Computed values

According to r2SCAN+rVV10, a (010) slab of Ba2MgAl2As4 (barium magnesium aluminum arsenide) (C2/m) (6.1 Å film) (remark: doubtful: the cell's symmetry or starting geometry may have kept it from a lower structure) has an E_surf of 1.04 J m-2.
At the r2SCAN meta-GGA level, an Al_Si center (5-fold site) in ordered CaPd2Sn0.5Si1.5 (P-4m2) (1 in 12) shows a ΔE_sub of 0.13 eV.
At the r2SCAN meta-GGA level, a Mn_Cr center in Cr-Pt compound CrPt5 (Amm2) (1 in 6) shows a density of states within about 0.4 eV of the Fermi energy of 1.211 states/eV per atom, a spin polarization around the Fermi energy of -6.73 %, a net spin magnetisation per cell of 3.429 Bohr magnetons and a maximum local spin moment of 4.189 Bohr magnetons.
At the DFT (PBEsol) level, the (110) surface of Cr3Ru (P4/mmm) (4.0 Å film) (remark: doubtful) shows an E_surf of 3.08 J m-2.